DFT results

O3 on GaN(0001), top Ga atoms three-quarters OH-terminated and one-quarter H2O-terminated (molecular adsorbate, areal density 0.95 nm⁻²) was studied in ωB97M-V//r2SCAN+rVV10 (remark: not checked against measurements; the slab has an unscreened polarization field; the surface is metastable, as it has a lower form), where its binding energy to the surface (negative if bound) equals -0.22 eV.
the reaction Ti(N(CH3)2)3* → Ti(N(CH3)2)2* + N(CH3)2* on Al-terminated Al3Ti(110) was studied in RPBE//rev-vdW-DF2 (remark: this method puts whole depositions too far uphill), where its ΔE of reaction with adsorbates at infinite separation equals -0.24 eV.
Within B2GP-PLYP-D3(BJ)//ωB97X-D3(BJ), gaseous Ni(acac)⁺ (triplet, cation of: (acetylacetonato)nickel) (remark: the singlet is spin-contaminated, so the true gap may differ much) is found to have a S–T gap E_singlet − E_triplet (without ZPVE) of 0.35 eV.
Within HSE, interstitial O next to interstitial O in β-Si3N4 in P63/m (charge -1, spin 1/2, about C1 symmetry, nucleus: O with 2 Si at 1.59 to 1.79 Å, part of the defect, 2.64 Å from the atom with the most spin) is found to have a smallest-magnitude principal value of the ¹⁷O hyperfine tensor of 0.42 MHz, a principal component of A(¹⁷O) with the second-largest magnitude of 0.66 MHz, a largest-magnitude principal value of the ¹⁷O hyperfine tensor of 1.17 MHz and a core-polarization contribution to the ¹⁷O isotropic hyperfine coupling constant of -0.59 MHz.
the gas-phase dissociation Mo(NtBu)(NH2)⁺ → Mo(NtBu)⁺ + NH2 was studied in ωB97M-V//ωB97X-D3(BJ) (remark: not checked against measurements), where its reaction energy for dissociation at 0 K equals 3.38 eV.
1/6[11-2](111) slip in ZnSe in F-43m, No. 216 (glide set, p = 10×10²⁰ cm⁻³) was studied in HSE06 on r2SCAN geometries (remark: not checked against measurements), where its unstable stacking fault energy γ_usf with relaxation only normal to the slip plane equals 590 mJ/m² and its generalized stacking fault energy (GSFE) at the end of the slip path, relaxed only normal to the fault plane equals 11.2 mJ/m².
Within rev-vdW-DF2//r2SCAN+rVV10, the reaction N2(g) → N2* (addition to dangling bonds; one N atom bonds to each site) at an atom of a step's edge and the lower terrace's nearest (bare Si and bare C) on otherwise H-covered 4H-SiC(000-1) with bilayer steps (2.62 nm² cell) (remark: r2SCAN+rVV10 missed its lab check on barriers; a barrierless path may exist) is found to have a barrier height referenced to the adsorbed state of 0.31 eV, an E_TS relative to separated reactants of -0.13 eV, a barrier for the reverse reaction of 0.69 eV and an E_a,overall (largest energy increase from any state to a later one) of 0.31 eV.
Within harmonic transition-state theory on optB88-vdW//rev-vdW-DF2, the reaction cyclo[C(C)CHCHCHCHCH]* → CHCHCHCHCHCC* on Mo(110) (remark: the same calculation in rev-vdW-DF2 missed its lab check on barriers) is found to have a log10 k_fwd (s⁻¹) at 200 °C of 5.2, a log10 k_fwd (s⁻¹) at 300 °C of 6.6, a log10 k_fwd (s⁻¹) at 400 °C of 7.6 and a log10 of the reverse rate constant in s⁻¹ at 300 °C of 2.9.
Within rev-vdW-DF2, atomic H adsorbed on Si/Ti-terminated C54-TiSi2(131) (axes a < b < c) is found to have a q_Bader(ads) of -0.51 e, a Δφ on adsorption at 1.11 nm² per adsorbate of 0.04 eV and a harmonic ν_max of the adsorbate of 1167 cm⁻¹.
An O atom (bonded to 1 In and 2 Zn; 3.24 Å from the defect) at an O vacancy holding one H (charge -1; as H on metal; the missing O was bonded to 1 In and 3 Zn; nearest metals Zn at 2.0 Å, Zn at 2.1 Å, Zn at 2.4 Å, In at 2.5 Å and Zn at 3.1 Å) in amorphous In-Zn oxide (In:Zn = 1:3) was studied in LAK on r2SCAN geometries (remark: such values missed their lab check; a learned potential made the glass; it may ionize in a larger cell; metals trap two of the electrons, and in HSE06 such forms are almost never as stable as charge +1; includes a lasting rearrangement of the glass), where its C_Q (e²qQ/h) of ¹⁷O equals 3.88 MHz.
Within ωB97X-D3(BJ), the gas-phase oxidative addition Ir(C2H4)(acac) + HCl → IrH(C2H4)(acac)Cl (acac: acetylacetonate) is found to have a Hirshfeld charge on Ir in the product of 0.29 e.
P at the fcc Rh Σ5 (310)[001] symmetric tilt GB (Rh substitutional site, 0.6 Å off the boundary plane, 1 solute/0.91 nm²) was studied in r²SCAN (remark: this method missed its lab check), where its solute segregation energy, referenced to a substitutional site in bulk Rh (negative values favour segregation) equals -1.41 eV.
Within r2SCAN-D4//ωB97X-D3(BJ), the gas-phase dissociative ionization e⁻ + CoCp(C2H4)2 → Co(C2H4)2⁺ + Cp + 2 e⁻ (remark: not checked against measurements) is found to have a thermochemical onset at 0 K of 9.26 eV.
Within r2SCAN-D4/SMD//B3LYP-D4 with no outer waters, the aqueous conversion of [Hf(OH)5(H2O)]⁻ (octahedral, singlet) to [Hf(OH)5(H2O)2]⁻ (pentagonal bipyramidal, singlet) (any H2O consumed or released counted as liquid water) (remark: not checked against measurements) is found to have a ΔG° at 25 °C of 27.6 kJ mol⁻¹.
An In atom (bonded to 5 O; 3.92 Å from the defect) at an O vacancy holding one H (charge +1; as H on metal; the missing O was bonded to 2 In and 1 Ga; nearest metals In at 2.0 Å, In at 2.1 Å, Ga at 2.8 Å, In at 3.1 Å and Ga at 3.2 Å) in amorphous In-Ga oxide (In:Ga = 2:1) was studied in r²SCAN (remark: such values missed their lab check, which had only other elements; a learned potential made the glass; includes a lasting rearrangement of the glass; the sign means little, as η is near 1), where its ¹¹⁵In quadrupole coupling C_Q (eQV_zz/h) equals 299 MHz and its EFG asymmetry parameter η equals 0.94.
Substitutional nitrogen on the oxygen site in ordered Hf0.5Zr0.5O2 in Pc, No. 7 (polar orthorhombic phase, Hf and Zr in alternate (001) planes, charge +2, spin 1/2, on the O site with 2 Hf and 1 Zr at a mean 2.11 Å, about C1 symmetry, nucleus: Hf with 6 O at 1.99 to 2.29 Å and 1 N at 2.10 Å, 2.1 Å from the atom with the most spin) was studied in HSE (remark: the isotropic part lacks core polarization), where its isotropic component of the ¹⁷⁷Hf hyperfine tensor equals -15.6 MHz and its ¹⁷⁷Hf dipolar HFC A_dip (A∥ = A_iso + 2A_dip) equals 1.98 MHz.